First-principles data

[r²SCAN] Ta4SiSb2 [I4/mcm, no. 140]: ⟨V_Bader⟩(Ta) = 16.1 Å³, ⟨V_Bader⟩(Si) = 14.7 Å³, ⟨V_Bader⟩(Sb) = 26.6 Å³
[r²SCAN] AgCuOTe [P4/nmm, no. 129]: Ag-4d N(EF) per eV per Ag atom = 0.15, Cu-3d N(EF) per eV per Cu atom = 0.17, O-2p N(EF) per eV per O atom = 0.18, Te-5s N(EF) per eV per Te atom = 0.007, Te-5p N(EF) per eV per Te atom = 0.84
[r2SCAN+rVV10] FrAuPuSe3 [Cmcm, no. 63]: NN Au–Se separation = 2.54 Å, NN Pu–Se separation = 2.84 Å, NN Fr–Se separation = 3.68 Å
[r²SCAN] Sc2Co2CuZn5 [P4/mbm, no. 127]: net magnetization = 0.00 μB/atom